| Crystal | Case | Method | Remark | Electronic energy of the reactant complex relative to the isolated reactants [kJ/mol] | Electronic energy of the first saddle point (Hf–O bond formation) measured from the separated reactants [kJ/mol] | Electronic energy of the first intermediate (bond intact, new non-water ligand on the metal) relative to the separated reactants [kJ/mol] | Electronic energy of TS2 (H transfer) relative to the separated reactants [kJ/mol] | IM2 electronic energy vs. isolated reactants (non-water ligand added to metal, target bond unbroken) [kJ/mol] | Electronic energy change from the separated reactants to transition state 3 (hydrogen transfer) [kJ/mol] |
|---|---|---|---|---|---|---|---|---|---|
| aqueous Hf(OH)3-OHf(OH)3 + H3PO4 reaction (Hf–O cleavage, HfO2 cluster model) | 2 additional explicit water molecules, 1 M etchant, pathway in which the metal first binds the incoming group | ωB97M-V/SMD//B3LYP-D4 | this method missed its lab check; includes the metal's uptake of water; the metal may hold too few waters; forms with a further bridge, which can be much lower, were left out | -158.9 | -154.2 | -165.5 | -162.5 | -211.9 | -185.5 |